crystal; space group; system; theory; remark; surface energy [J/m2]
Ta₃Si₂(221) surface; P4/mbm; -; DFT-r2SCAN; -; 2.24
gadolinium disilicate (Gd₂Si₂O₇); Pnma; (210)-oriented surface; DFT-r2SCAN; -; 1.12
ScNi₂Si₂(001) surface; I4/mmm; non-spin-polarized; DFT-r2SCAN; -; 1.93
La3TiO; Pm-3m; (110) surface; r2SCAN+rVV10; -; 1.17
niobium(IV) chloride (NbCl₄); C2/m; (203̄)-oriented surface; r2SCAN+rVV10; -; 0.14
CaCu2Si2; I4/mmm; (213) surface; DFT-PBEsol; -; 1.42
NaIrIn₅(112) surface; P4/mmm; -; DFT-r2SCAN; -; 0.67
Hg₂Cd₂ZnTe₅(100) surface; I4̄m2; -; r2SCAN+rVV10; -; 0.33
Fe3InGe2; P6/mmm; (30-31) surface; DFT-r2SCAN; -; 1.37
Mg3(BO3)F3; P63/m; (10-10) surface; DFT-r2SCAN; -; 0.94
Zr₂NiGe₂(101̄) surface; C2/m; non-spin-polarized; DFT-r2SCAN; -; 1.92
Th2Zn2Te; R-3m; (01-18) surface; r2SCAN+rVV10; -; 1.28
Pd₄Cu₃(301̄) surface; C2/m; -; DFT-r2SCAN; perhaps lowered by a distortion; 1.65
NdMg₄Ga₂(110) surface; P4₂/mnm; -; DFT-r2SCAN; -; 0.93
V₄AlGeC₂(101̄1) surface; P6̄m2; -; DFT-r2SCAN; -; 2.31
RuIr₂Te₆(401) surface; C2/m; -; DFT-r2SCAN; -; 0.64
Nb₂AuAl₃(101̄0) surface; P6₃/mmc; -; r2SCAN+rVV10; -; 2.26
Hg2SeS; P-4m2; (102) surface; DFT (LDA); -; 0.33
half-Heusler MgAuSn(211) surface; -; -; DFT-r2SCAN; -; 0.96
PrZnSbO; P4/nmm; (101) surface; r2SCAN+rVV10; -; 0.93
Ca₂Ni₂Cu(001) surface; Immm; non-spin-polarized; r2SCAN+rVV10; -; 0.91
MgAl2SiN4; Pmn21; (230) surface; r2SCAN+rVV10; -; 2.43
Ti5Nb3; P4/mmm; (104) surface; DFT-r2SCAN; -; 1.97
NaFe₂Mo₂O₈(OH)·H₂O(201) surface; Cm; -; DFT-r2SCAN; -; 0.51